Relaxed structures from a DFT study of an In vacancy near the interface of Al2O3 on cation-terminated In0.5Ga0.5As(001)

They can include metastable forms and reference structures, such as a clean host or a free molecule. Learned potentials proposed many of the starting structures, and made any amorphous part.

A periodic cell (Al58As48Ga28H2In27O98, charge -3), relaxed in r2SCAN:
261
Lattice="11.849 0 0 0 11.7451 0 0.4268 0.5867 31.418" pbc="T T T"
In 6.496 5.806 0.012
Ga 9.085 3.124 0.062
O 1.687 10.476 0.195
O 7.879 10.614 0.195
In 11.437 6.717 0.284
Ga 2.653 3.204 0.396
In 6.095 0.03 0.527
Ga 2.964 9.297 0.603
Ga 9.071 9.387 0.943
As 4.39 4.778 1.502
As 10.29 4.74 1.625
As 7.662 1.815 1.652
As 1.507 1.511 1.771
As 7.588 7.548 1.777
As 1.59 7.613 1.759
As 10.684 10.991 1.754
As 4.378 10.674 2.071
In 5.964 3.319 3.032
In 0.132 3.248 3.054
Ga 3.066 6.164 3.105
Ga 9.086 0.342 3.183
Ga 8.933 6.108 3.217
In 0.106 9.264 3.18
In 6.002 9.036 3.254
Ga 2.985 0.472 3.357
As 1.703 4.708 4.625
As 10.35 7.667 4.623
As 7.649 10.586 4.641
As 4.482 1.879 4.714
As 10.325 1.903 4.686
As 7.554 4.673 4.687
As 4.34 7.633 4.706
As 1.709 10.602 4.782
In 6.043 0.303 6.098
In 11.899 0.363 6.105
Ga 3.063 3.294 6.127
In 0.109 6.203 6.066
In 5.987 6.185 6.121
Ga 8.986 9.114 6.094
Ga 8.949 3.262 6.158
Ga 3.035 9.124 6.188
As 1.69 1.801 7.608
As 7.608 1.767 7.646
As 4.409 4.732 7.648
As 10.346 4.745 7.601
As 1.673 7.639 7.646
As 7.606 7.662 7.604
As 4.433 10.604 7.628
As 10.329 10.597 7.604
Ga 8.982 6.199 9.049
Ga 3.046 0.322 9.056
Ga 8.978 0.295 9.078
In 6.009 3.248 9.082
In 11.927 3.254 9.062
Ga 3.043 6.182 9.084
In 6.01 9.12 9.079
In 11.909 9.124 9.064
As 1.664 10.593 10.541
As 4.406 1.781 10.564
As 10.349 1.764 10.568
As 1.664 4.734 10.564
As 7.626 4.733 10.551
As 4.424 7.62 10.57
As 10.34 7.632 10.573
As 7.618 10.568 10.573
In 6.046 0.337 12.008
Ga 3.029 3.261 11.986
Ga 8.992 3.264 11.997
Ga 3.004 9.08 11.954
Ga 8.961 9.074 12.02
In 11.933 0.29 12.052
In 6.045 6.178 12.056
In 11.934 6.178 12.069
As 4.396 10.537 13.357
As 1.657 1.846 13.486
As 7.633 1.84 13.489
As 4.416 4.684 13.489
As 10.315 10.517 13.5
As 10.361 4.672 13.554
As 7.657 7.61 13.581
As 1.669 7.672 13.551
Ga 3.073 0.297 14.744
Ga 8.989 0.319 14.887
Ga 3.051 6.143 14.93
In 5.989 9.163 14.883
In 5.969 3.215 15.003
In 11.934 3.241 15.103
Ga 9.018 6.089 15.068
In 11.804 9.011 15.058
As 1.609 10.719 16.208
As 4.505 1.483 16.333
As 7.465 10.781 16.308
As 4.506 7.583 16.376
As 10.37 1.603 16.504
As 7.647 4.552 16.536
As 1.778 4.722 16.498
As 10.389 7.452 16.689
Ga 2.907 9.07 17.398
Ga 8.764 9.125 17.493
Ga 3.078 2.913 17.635
In 6.412 6.452 17.797
In 0.419 0.488 18.023
Ga 8.879 2.827 18.021
O 1.543 8.011 18.147
In 6.097 0.403 18.285
In 0.51 6.191 18.323
O 7.389 8.168 18.387
O 1.632 2.115 18.588
O 7.874 1.486 18.937
O 4.356 3.32 18.942
H 9.64 3.718 19.038
O 2.841 10.028 19.085
O 8.767 10.17 19.119
O 3.39 6.001 19.5
O 4.356 0.695 19.6
Al 1.388 8.995 19.584
O 5.754 10.244 19.684
O 0.747 4.598 19.767
Al 4.605 4.822 19.791
O 6.093 5.819 19.787
Al 7.249 9.291 19.768
O 11.537 9.327 19.837
O 11.682 11.755 19.957
Al 1.178 2.933 20.085
Al 10.218 10.628 20.137
Al 4.071 10.783 20.152
O 11.811 6.931 20.456
Al 4.416 2.228 20.594
Al 8.031 1.454 20.767
O 11.495 2.479 20.837
O 6.306 2.196 20.89
O 2.294 8.303 20.933
Al 3.123 6.792 20.988
O 9.596 0.464 21.121
O 2.635 2.904 21.09
O 7.228 8.188 21.189
Al 0.48 5.487 21.252
Al 11.042 8.315 21.335
O 4.782 4.003 21.373
Al 6.235 6.691 21.365
O 9.619 9.494 21.386
O 8.6 3.068 21.515
Al 11.46 0.824 21.653
O 3.223 10.598 21.789
Al 6.744 3.658 21.929
O 7.368 11.911 21.945
Al 10.324 3.256 21.97
O 2.149 5.637 21.975
O 4.582 6.903 21.96
O 4.343 1.156 22.182
O 10.977 4.885 22.224
O 1.288 0.908 22.4
Al 3.095 4.058 22.443
O 6.961 5.412 22.36
O 9.934 7.358 22.463
Al 8.535 8.524 22.495
O 0.375 9.013 22.52
Al 2.191 9.224 22.467
Al 6.008 1.039 22.677
Al 9.02 11.472 22.829
Al 2.902 12.065 22.849
O 10.91 11.39 22.997
O 11.032 2.291 23.274
O 6.565 2.65 23.368
Al 10.294 5.996 23.499
O 1.633 3.721 23.599
O 2.931 8.078 23.608
O 8.58 9.935 23.649
O 4.203 4.725 23.681
Al 1.076 2.034 23.816
Al 3.836 6.533 23.807
O 7.647 7.661 23.818
Al 11.843 10.185 23.827
O 8.888 1.114 23.984
O 1.839 10.306 24.046
Al 7.291 5.97 24.061
O 8.973 5.132 24.239
O 2.848 1.254 24.374
O 11.767 6.301 24.434
O 6.195 12.182 24.438
Al 7.379 1.74 24.634
Al 1.207 5.074 24.741
O 5.341 6.797 24.68
Al 10.331 1.68 24.984
Al 2.426 8.925 25.097
Al 8.196 8.919 25.101
Al 5.075 4.628 25.236
O 2.662 5.919 25.205
O 10.995 9.52 25.202
O 12.118 1.44 25.251
O 6.83 4.762 25.257
O 6.369 9.541 25.353
O 9.489 7.524 25.555
Al 11.409 7.726 25.699
Al 8.578 4.138 25.764
Al 3.762 1.439 25.905
O 4.682 3.011 25.945
O 10.299 3.365 25.853
Al 5.427 8.147 25.86
O 7.916 2.506 26.048
Al 6.135 11.195 25.958
O 1.229 8.25 26.121
O 3.752 8.667 26.201
O 1.104 4.262 26.313
O 9.788 0.497 26.353
O 4.603 11.773 26.607
O 8.595 9.7 26.672
Al 10.311 10.487 26.691
Al 0.808 0.985 26.841
O 4.572 5.371 26.855
O 12.201 11.085 26.924
Al 2.677 5.099 27.007
O 6.6 7.495 27.04
O 2.438 1.536 27.094
O 11.158 6.539 27.071
Al 9.394 6.664 27.099
Al 11.514 3.62 27.153
O 8.706 5.072 27.286
O 7.02 12.034 27.268
Al 8.495 1.308 27.478
Al 4.944 3.68 27.727
Al 2.67 8.054 27.67
O 11.622 1.999 27.894
O 1.948 6.411 27.95
Al 5.631 6.399 28.147
Al 7.589 8.874 28.06
O 3.194 3.837 28.202
O 10.835 9.493 28.185
O 4.989 2.077 28.405
O 5.964 9.775 28.373
Al 0.567 10.219 28.444
O 6.232 4.697 28.523
Al 12.143 6.206 28.481
O 4.214 7.523 28.465
O 8.876 7.529 28.469
Al 5.359 12.024 28.464
O 8.498 2.699 28.562
Al 3.173 2.066 28.707
O 11.838 4.468 28.72
O 1.962 9.275 28.667
Al 7.957 4.291 28.779
O 9.408 12.148 28.994
O 3.541 12.085 29.309
Al 10.929 1.206 29.374
Al 9.992 8.546 29.459
Al 5.152 8.652 29.482
O 8.436 9.605 29.466
O 12.228 11.656 29.543
O 6.336 7.248 29.649
O 11.418 7.195 29.683
O 1.769 2.101 29.873
Al 8.14 11.25 29.861
O 6.523 12.015 29.881
Al 0.657 3.496 30.115
Al 2.022 12.05 30.244
O 10.923 2.644 30.54
O 8.341 4.828 30.458
H 4.105 3.179 30.776
O 4.645 9.134 31.01
O 1.539 4.596 31.115
O 10.431 8.875 31.176

A periodic cell (Al58As48Ga28H2In27O98, charge -3), relaxed in r2SCAN:
261
Lattice="11.849 0 0 0 11.7451 0 0.4268 0.5867 31.418" pbc="T T T"
Ga 9.078 3.071 0.037
In 6.482 5.738 0.047
O 1.7 10.04 0.019
O 7.907 10.591 0.2
Ga 2.588 3.137 0.344
In 11.442 6.688 0.272
In 6.102 11.72 0.513
Ga 3.039 9.117 0.761
Ga 9.071 9.339 0.949
As 4.378 4.683 1.505
As 10.283 4.707 1.61
As 1.475 1.415 1.711
As 7.671 1.762 1.651
As 10.713 10.926 1.742
As 1.586 7.485 1.846
As 7.581 7.508 1.78
As 4.384 10.655 2.09
In 0.138 3.183 3.012
In 5.977 3.261 3.036
Ga 9.111 0.295 3.167
Ga 3.082 6.046 3.152
Ga 8.938 6.071 3.212
In 0.116 9.207 3.201
Ga 2.964 0.462 3.35
In 6.006 8.996 3.267
As 1.695 4.614 4.644
As 10.351 7.62 4.634
As 7.665 10.546 4.638
As 4.486 1.834 4.721
As 10.335 1.862 4.678
As 7.561 4.634 4.684
As 4.344 7.581 4.71
As 1.72 10.568 4.784
In 6.054 0.259 6.095
In 11.905 0.328 6.105
Ga 3.069 3.235 6.149
In 6 6.146 6.125
In 0.118 6.151 6.063
Ga 8.992 9.074 6.099
Ga 8.958 3.222 6.152
Ga 3.045 9.084 6.188
As 7.614 1.732 7.643
As 1.693 1.754 7.625
As 10.351 4.706 7.604
As 1.677 7.601 7.641
As 7.612 7.627 7.611
As 4.441 10.567 7.63
As 10.334 10.564 7.606
As 4.415 4.697 7.651
Ga 3.056 0.283 9.065
Ga 8.985 0.267 9.078
In 6.019 3.217 9.082
In 11.935 3.224 9.068
Ga 3.052 6.153 9.084
Ga 8.992 6.166 9.051
In 6.019 9.089 9.084
In 11.918 9.091 9.061
As 1.669 10.562 10.545
As 10.353 1.739 10.572
As 4.413 1.756 10.567
As 1.67 4.711 10.566
As 7.632 4.708 10.553
As 4.428 7.595 10.574
As 10.347 7.607 10.575
As 7.624 10.544 10.576
In 6.055 0.317 12.011
Ga 3.038 3.242 11.986
Ga 9 3.245 11.999
Ga 3.012 9.058 11.96
Ga 8.97 9.054 12.02
In 11.943 0.269 12.053
In 6.053 6.158 12.058
In 11.943 6.159 12.072
As 4.4 10.523 13.362
As 1.663 1.831 13.486
As 7.638 1.826 13.491
As 4.42 4.672 13.492
As 10.321 10.502 13.502
As 10.366 4.658 13.556
As 7.661 7.596 13.583
As 1.674 7.659 13.556
Ga 3.078 0.287 14.747
Ga 8.997 0.308 14.887
Ga 3.059 6.137 14.933
In 5.996 9.152 14.887
In 5.976 3.207 15.003
In 11.94 3.228 15.103
Ga 9.024 6.082 15.068
In 11.812 9.006 15.061
As 1.611 10.72 16.214
As 4.503 1.486 16.338
As 7.465 10.781 16.307
As 4.505 7.583 16.384
As 10.375 1.595 16.506
As 7.647 4.553 16.536
As 1.778 4.723 16.496
As 10.39 7.452 16.691
Ga 2.91 9.078 17.41
Ga 8.768 9.131 17.493
Ga 3.079 2.925 17.637
In 6.417 6.455 17.8
In 0.429 0.495 18.033
Ga 8.881 2.834 18.009
O 1.549 8.019 18.159
In 6.091 0.412 18.283
In 0.514 6.203 18.317
O 7.388 8.178 18.383
O 1.634 2.131 18.594
O 7.866 1.502 18.928
O 4.349 3.344 18.95
H 9.649 3.719 19.027
O 2.831 10.049 19.093
O 8.763 10.184 19.117
O 3.386 6.03 19.509
O 4.352 0.716 19.61
Al 1.38 9.007 19.594
O 5.744 10.261 19.676
O 0.75 4.626 19.771
Al 4.597 4.848 19.798
O 6.088 5.839 19.795
Al 7.24 9.31 19.755
O 11.524 9.346 19.819
O 11.687 11.774 19.97
Al 1.177 2.959 20.084
Al 10.215 10.655 20.131
Al 4.062 10.804 20.157
O 11.822 6.963 20.46
Al 4.411 2.257 20.595
Al 8.026 1.485 20.755
O 11.488 2.508 20.821
O 6.302 2.235 20.883
O 2.304 8.335 20.945
Al 3.124 6.822 20.998
O 9.591 0.494 21.111
O 2.626 2.931 21.101
O 7.224 8.214 21.178
Al 0.484 5.518 21.255
Al 11.036 8.343 21.327
O 4.768 4.035 21.385
Al 6.228 6.718 21.371
O 9.621 9.53 21.389
O 8.594 3.103 21.501
Al 11.45 0.858 21.656
O 3.224 10.629 21.807
Al 10.319 3.292 21.949
Al 6.744 3.688 21.925
O 7.36 11.939 21.923
O 2.15 5.668 21.984
O 4.578 6.932 21.976
O 4.345 1.196 22.184
O 10.977 4.918 22.228
O 1.284 0.937 22.401
O 6.951 5.437 22.362
Al 3.094 4.09 22.45
O 9.927 7.388 22.456
Al 8.527 8.554 22.48
O 0.375 9.052 22.494
Al 2.191 9.254 22.481
Al 6.012 1.069 22.669
Al 9.008 11.499 22.813
Al 2.906 12.111 22.844
O 10.898 11.423 23.001
O 11.027 2.321 23.246
O 6.559 2.681 23.365
Al 10.283 6.028 23.498
O 1.624 3.765 23.605
O 2.91 8.1 23.635
O 8.545 9.965 23.636
O 4.186 4.746 23.714
Al 1.075 2.077 23.804
Al 3.828 6.557 23.828
O 7.632 7.681 23.792
Al 11.831 10.206 23.808
O 8.885 1.158 23.95
Al 7.27 5.995 24.064
O 1.812 10.308 24.069
O 8.959 5.165 24.24
O 6.22 0.456 24.42
O 2.845 1.281 24.378
O 11.754 6.36 24.442
Al 7.385 1.771 24.623
Al 1.192 5.119 24.747
O 5.338 6.831 24.685
Al 10.322 1.729 24.957
Al 2.39 8.933 25.126
Al 8.154 8.926 25.073
O 10.937 9.493 25.129
O 12.109 1.526 25.237
O 2.633 5.984 25.216
Al 5.068 4.62 25.264
O 6.817 4.784 25.262
O 6.339 9.552 25.346
O 9.434 7.536 25.575
Al 11.361 7.761 25.718
O 10.287 3.407 25.841
Al 8.563 4.165 25.767
Al 3.755 1.438 25.925
Al 5.414 8.16 25.877
Al 6.157 11.22 25.934
O 7.922 2.526 26.04
O 4.681 3.009 25.973
O 1.18 8.368 26.236
O 3.727 8.671 26.23
O 9.755 0.517 26.305
O 1.087 4.316 26.322
O 8.549 9.736 26.627
Al 10.236 10.508 26.581
O 4.628 11.776 26.581
O 12.14 11.097 26.714
Al 0.787 1 26.806
O 4.546 5.395 26.864
Al 2.663 5.127 27.026
O 2.428 1.473 27.106
Al 11.505 3.632 27.147
O 11.128 6.55 27.06
Al 9.359 6.667 27.112
O 6.581 7.506 27.056
O 8.674 5.076 27.307
O 7.036 12.046 27.267
Al 8.522 1.327 27.482
Al 2.721 8.105 27.712
O 11.591 1.998 27.837
Al 4.885 3.658 27.766
O 1.95 6.48 27.96
O 10.809 9.427 28.025
Al 7.607 8.915 28.052
Al 0.511 10.16 28.15
O 3.149 3.833 28.185
Al 5.622 6.394 28.16
O 5.995 9.758 28.421
O 4.917 2.06 28.453
O 6.188 4.682 28.532
Al 12.134 6.224 28.452
O 8.867 7.55 28.48
O 4.219 7.559 28.529
Al 5.405 12.04 28.459
O 8.415 2.682 28.579
O 2.069 9.525 28.641
O 11.788 4.508 28.71
Al 3.073 1.998 28.777
Al 7.912 4.278 28.791
O 9.549 12.192 29.02
O 3.622 11.95 29.244
O 0.518 11.522 29.326
Al 11.15 1.186 29.396
Al 10.012 8.571 29.427
O 8.509 9.677 29.406
O 11.505 7.292 29.638
Al 5.24 8.621 29.55
O 6.357 7.188 29.672
O 1.625 2.169 29.768
Al 2.24 11.068 29.82
Al 8.249 11.316 29.863
O 6.601 12.04 29.862
Al 0.637 3.549 30.105
O 10.922 2.658 30.539
O 8.317 4.8 30.47
H 4.045 3.155 30.711
O 1.509 4.647 31.131
O 4.732 9.065 31.087
O 10.417 8.844 31.159

A periodic cell (Al58As48Ga28H2In27O98, charge -1), relaxed in r2SCAN:
261
Lattice="11.849 0 0 0 11.7451 0 0.4268 0.5867 31.418" pbc="T T T"
O 7.712 10.424 0.045
Ga 1.963 2.393 0.057
In 6.398 5.484 0.148
Ga 9.026 3.171 0.23
Ga 8.566 8.796 0.184
In 11.625 6.569 0.256
In 6.114 0.047 0.48
Ga 2.989 9.123 0.605
As 4.325 4.533 1.494
As 11.082 11.313 1.581
As 7.676 1.752 1.716
As 10.313 4.75 1.651
As 7.445 7.368 1.74
As 1.647 7.512 1.831
As 1.098 1.161 2.023
As 4.304 10.693 1.953
Ga 9.272 0.382 3.134
In 5.958 3.274 3.091
Ga 3.224 6.079 3.093
In 0.112 9.278 3.076
In 11.886 3.255 3.189
Ga 8.961 6.113 3.214
In 5.977 9.08 3.163
Ga 2.927 0.271 3.455
As 7.74 10.57 4.502
As 1.772 4.661 4.59
As 10.368 7.692 4.554
As 4.422 1.798 4.684
As 7.581 4.655 4.682
As 4.409 7.622 4.682
As 10.319 1.882 4.795
As 1.661 10.466 4.853
In 6.087 0.251 6.018
In 0.139 6.186 5.998
In 6.023 6.167 6.13
Ga 8.989 9.1 6.061
In 11.919 0.322 6.173
Ga 3.063 3.231 6.15
Ga 8.928 3.267 6.217
Ga 3.081 9.039 6.22
As 7.586 1.728 7.631
As 1.707 1.769 7.637
As 4.424 4.698 7.625
As 10.383 4.751 7.579
As 1.68 7.578 7.638
As 7.636 7.652 7.591
As 4.478 10.573 7.591
As 10.318 10.553 7.608
Ga 9.018 6.193 9.047
Ga 3.091 0.286 9.057
Ga 8.971 0.267 9.082
In 6.007 3.218 9.091
In 11.935 3.244 9.074
Ga 3.056 6.132 9.089
In 6.031 9.096 9.082
In 11.919 9.079 9.065
As 7.652 4.712 10.524
As 1.692 10.556 10.515
As 4.424 1.749 10.577
As 10.352 1.74 10.556
As 1.678 4.704 10.578
As 4.439 7.59 10.555
As 10.353 7.611 10.594
As 7.621 10.549 10.584
In 6.062 0.316 12.043
In 11.951 0.252 12.027
Ga 3.043 3.23 12.002
Ga 8.999 3.242 11.999
In 6.08 6.162 12.042
Ga 3.031 9.06 11.955
Ga 8.964 9.059 12.041
In 11.954 6.156 12.09
As 4.418 10.507 13.383
As 1.676 1.786 13.478
As 7.651 1.827 13.511
As 4.455 4.67 13.47
As 10.32 10.514 13.501
As 10.365 4.65 13.556
As 7.644 7.607 13.605
As 1.681 7.678 13.551
Ga 3.076 11.99 14.78
Ga 9.014 0.315 14.923
Ga 3.124 6.179 14.889
In 5.983 3.208 15.023
In 5.99 9.158 14.965
In 11.913 3.152 15.069
Ga 9.006 6.069 15.067
In 11.809 9.025 15.066
As 4.529 1.453 16.349
As 1.87 4.626 16.334
As 1.601 10.701 16.268
As 7.503 10.783 16.37
As 4.452 7.612 16.454
As 10.405 1.56 16.558
As 7.649 4.559 16.56
As 10.38 7.447 16.686
Ga 3.107 2.895 17.632
Ga 2.806 9.055 17.562
Ga 8.799 9.151 17.604
In 6.424 6.496 17.795
Ga 8.911 2.828 18.032
In 0.573 6.069 18.022
In 0.491 0.47 18.136
In 6.098 0.422 18.348
O 1.45 7.935 18.266
O 7.381 8.214 18.44
O 1.593 2.231 18.579
O 4.357 3.381 18.937
O 7.916 1.494 18.982
H 9.669 3.743 19.032
O 2.724 10.013 19.166
O 8.755 10.192 19.265
O 3.425 6.095 19.534
O 4.299 0.738 19.614
O 0.703 4.802 19.742
O 5.688 10.288 19.695
Al 4.618 4.889 19.783
O 6.12 5.873 19.8
Al 1.154 8.707 19.81
Al 7.191 9.359 19.8
O 11.402 9.429 19.982
Al 1.139 3.099 20.051
O 11.671 11.871 20.063
Al 3.972 10.814 20.153
Al 10.196 10.769 20.244
Al 4.373 2.293 20.574
Al 8.06 1.514 20.807
O 11.498 2.623 20.847
O 12.002 7.274 20.751
O 6.293 2.219 20.89
O 2.601 3.017 21.048
Al 3.182 6.886 21.027
O 2.389 8.408 21.06
O 7.242 8.283 21.238
O 9.655 0.6 21.274
Al 0.516 5.678 21.256
O 4.791 4.063 21.361
Al 6.276 6.751 21.368
O 8.581 3.162 21.513
Al 11.046 8.585 21.616
O 9.617 9.831 21.695
Al 11.457 0.995 21.769
O 3.233 10.723 21.842
Al 6.719 3.72 21.898
O 7.368 11.938 21.91
Al 10.311 3.388 21.957
O 2.196 5.72 21.999
O 4.639 6.958 22.008
O 4.294 1.307 22.195
O 10.965 5.034 22.16
Al 3.094 4.112 22.424
O 6.984 5.463 22.356
O 1.255 0.996 22.508
O 9.883 7.53 22.53
Al 5.988 1.109 22.571
Al 8.458 8.671 22.591
Al 2.231 9.368 22.562
O 0.416 9.333 22.705
Al 2.893 0.434 22.879
Al 9.028 11.466 22.887
O 11.044 2.402 23.264
O 6.504 2.724 23.34
O 10.898 11.648 23.448
Al 10.272 6.084 23.452
O 1.614 3.825 23.567
O 4.192 4.754 23.687
O 2.991 8.135 23.654
Al 3.873 6.569 23.764
O 8.407 10.03 23.808
O 8.796 1.222 23.938
Al 1.083 2.157 23.93
O 7.592 7.701 23.865
Al 7.343 5.978 24.046
O 8.999 5.154 24.206
O 2.043 10.39 24.194
Al 11.961 10.436 24.229
O 6.131 0.47 24.35
O 2.783 1.414 24.384
O 11.769 6.425 24.367
Al 7.291 1.796 24.578
Al 1.224 5.201 24.66
O 5.363 6.73 24.717
Al 10.337 1.585 24.835
O 10.757 9.401 25.087
Al 5.098 4.709 25.224
O 6.861 4.77 25.247
O 2.673 6.028 25.19
Al 2.528 8.915 25.153
Al 8.153 8.898 25.18
O 12.098 1.818 25.498
O 6.29 9.529 25.458
O 9.387 7.442 25.606
Al 11.309 7.765 25.619
Al 8.538 4.095 25.735
O 10.158 3.301 25.781
Al 5.969 11.227 25.814
Al 3.65 1.552 25.903
Al 5.497 8.044 25.897
O 4.618 3.106 25.962
O 7.734 2.478 26.086
O 1.122 8.548 26.138
O 12.113 11.072 26.133
O 1.115 4.364 26.214
O 3.81 8.497 26.301
O 9.675 12.18 26.251
O 4.475 11.835 26.499
Al 10.179 10.441 26.555
Al 11.593 3.389 26.845
O 8.563 9.627 26.786
Al 2.696 5.108 26.917
O 4.608 5.45 26.901
O 11.246 6.569 26.975
Al 0.717 0.836 27.057
O 2.332 1.613 27.091
Al 9.488 6.536 27.093
O 6.683 7.476 27.13
O 6.826 11.963 27.221
Al 8.328 1.179 27.291
O 8.696 5.005 27.299
Al 0.803 9.897 27.47
Al 4.866 3.737 27.722
Al 3.018 7.938 27.842
O 2.062 6.455 27.897
O 11.007 9.442 27.914
O 11.409 1.956 27.975
O 3.132 3.885 28.179
Al 5.775 6.334 28.223
Al 7.851 8.653 28.186
Al 0.388 6.112 28.33
O 4.887 2.174 28.448
O 2.232 9.351 28.445
O 0.967 11.442 28.438
Al 5.322 12.216 28.402
O 8.623 2.622 28.492
O 11.784 4.409 28.48
O 6.267 4.604 28.514
O 9.147 7.42 28.514
Al 3.049 2.026 28.689
O 4.461 7.524 28.704
Al 7.989 4.234 28.781
O 9.106 12.019 28.826
O 6.514 9.675 28.89
Al 10.039 1.744 29.128
O 3.659 11.969 29.115
Al 10.41 8.482 29.347
Al 2.315 10.913 29.436
O 11.736 7.183 29.591
O 8.834 9.472 29.611
Al 7.829 11.001 29.649
O 6.602 7.054 29.742
O 1.697 2.183 29.838
Al 5.518 8.5 29.774
O 6.442 12.136 29.826
Al 12.23 3.406 29.883
O 10.623 2.742 30.477
O 8.284 4.692 30.486
O 1.173 4.352 31.134
O 2.134 10.524 31.076
O 10.673 8.776 31.16
O 4.85 8.938 31.24
H 3.924 2.868 31.282
